Calculated properties

According to optB88-vdW//r2SCAN+rVV10, the reaction O-H* + Hf(NMe2)4 → O-Hf(NMe2)3* + HNMe2 (Hf(NMe2)4 = tetrakis(dimethylamido)hafnium) at a full inhibitor layer of p-toluidine (bound by toluidine + OH* → C7H8N* + H2O; 4.2 per nm²) on amorphous HfO2 with 6.7 OH per nm² (1.19 nm² cell) (remark: not checked against measurements; from a constrained structure, not a true saddle; one patch of a glass that a learned potential made) has a saddle-point energy relative to the isolated reactants of 5.09 eV, an activation barrier relative to the adsorbed state of 6.01 eV and a change in transition-state energy on inhibition, inhibited minus uninhibited, most favourable site on each surface of 7.11 eV.